Simulation summary

rev-vdW-DF2 gives a 6-layer stack of BN in Ab Ca Bc Ca Ab Bc stacking (sites lettered from the bottom, anions in capitals) (remark: not checked against measurements) a spacing between the facing atomic planes of layers 1 and 2 (from the bottom) of 3.272 Å, a spacing between the facing atomic planes of layers 2 and 3 (from the bottom) of 3.258 Å, a spacing between the facing atomic planes of layers 3 and 4 (from the bottom) of 3.257 Å, a spacing between the facing atomic planes of layers 4 and 5 (from the bottom) of 3.261 Å and a spacing between the facing atomic planes of layers 5 and 6 (from the bottom) of 3.272 Å.